formula & symmetry & system & method & remark & result \\
\hline
SrMg2Au4Al & R-3m & - & HSE12s & - & density of states within about 0.4 eV of the Fermi energy 0.315 states/eV per atom \\
Sr3SiS & Imma & - & MACE-MPA-0 (machine-learned potential) & - & ΔH$_{f}$ -0.92 eV per atom \\
monoclinic In2 Mg3 O8 Sn1 & Cm, monoclinic & neutral vacancy on the O sublattice (site 6 of 8), 28 atoms/cell & r²SCAN & - & mean outward displacement of first-shell atoms from the defect site -0.019 angstrom; largest displacement magnitude among host-lattice atoms 0.259 angstrom \\
In1 Pt2 Sc1 & - & (110) surface slab, around 7 angstroms thick, outermost indium swapped out for tin & DFT-LDA & doubtful & E$_{vac}$ − E$_{F}$ 4.32 eV \\
monoclinic S2 Sb1 & C2/m, monoclinic & nanosheet, 2 ML & HSE06+D3 & doubtful & electron affinity χ 3.66 eV \\
monoclinic Cl6 Ti1 V1 & C2/m, monoclinic & vanadium-site Ni, site fraction 1/4 & r²SCAN & - & net spin magnetization integrated over the cell 1 μB; largest local spin magnetic moment μ$_{spin}$ 2.238 μB \\
orthorhombic As3 Te1 Y4 & Pmmm, orthorhombic & Te-site I, site fraction 1/4 & HSE & - & density of states within about 0.4 eV of the Fermi energy 0.230 states/eV per atom \\
InGaBSb3 & Imm2 & - & r2SCAN+SOC & doubtful: it includes the strain energy of another functional's geometry & ΔH$_{f}$ 0.14 eV per atom \\
monoclinic Cu1 F6 Zr1 & C2/m, monoclinic & (001)-oriented surface, 12.4 Å slab & r²SCAN & - & largest local spin magnetic moment μ$_{spin}$ 0.832 μB \\
tetragonal Co1 Fe1 Ga1 & I4mm, tetragonal & - & BEEF-vdW & - & magnetic moment 1.16 μB per atom \\
orthorhombic P3 Pd3 Sr2 & Immm, orthorhombic & - & r²SCAN & - & ΔH$_{f}$ -1.01 eV per atom \\
tetragonal Mn1 Nb8 & I4/mmm, tetragonal & (100)-oriented surface, 4.8 Å slab & r2SCAN+rVV10 & - & E$_{vac}$ − E$_{F}$ 3.76 eV \\
α-Ti & P63/mmc & - & r²SCAN & - & density of states within about 0.4 eV of the Fermi energy 1.140 states/eV per atom \\
Cd2OSe & I-42d & (110) surface, 5.9 Å film & HSE & - & electron affinity χ 4.10 eV \\
tetragonal Co2 Cr1 Ti1 & P4/mmm, tetragonal & neutral vacancy on the Co sublattice, 32 atoms/cell & PBEsol+DMFT & - & max. long-lived d moment (PM state) 3.289 μB; largest equal-time local magnetic moment of any d shell 3.591 μB \\
rhombohedral Cu2 Nb1 O6 V1 & R3, rhombohedral & - & r²SCAN & - & ΔH$_{f}$ -2.04 eV per atom \\
monoclinic Al1 As3 B1 Ga1 & Pm, monoclinic & - & GGA-PBEsol & - & harmonic mean of the directional hole effective masses 0.172 m₀ \\
monoclinic Si1 Y2 Zn1 & C2/m, monoclinic & - & PET-OMat-S (machine-learned potential) & - & bulk modulus B$_{0}$ 70 GPa \\
tetragonal Ba2 Hf1 S2 Se2 & I4/mmm, tetragonal & (100)-oriented surface, 12.3 Å slab & HSE & - & calculated direct gap E$_{g}$,dir 1.756 eV \\
Al2 Hf3 & - & (100) surface slab, around 11 angstroms thick, outermost aluminum swapped out for tin & r²SCAN & - & calculated band-gap energy 0.00 eV \\
monoclinic N3 O2 Zr8 & C2/m, monoclinic & (110)-oriented surface, 11.0 Å slab & HISS & - & calculated band-gap energy 0.00 eV \\
monoclinic Cd2 Cu1 Ga1 S1 Te3 & Cm, monoclinic & - & r²SCAN & - & effective mass of electrons 0.09 m₀ \\
monoclinic Ag1 Pt1 Rh1 & P2/m, monoclinic & - & r2SCAN+rVV10 & - & volume per atom 15.1 A^3/atom \\
MgHgZn2Se2S2 & Cm & - & r2SCANh+SOC & - & volume per atom 23.3 A^3/atom \\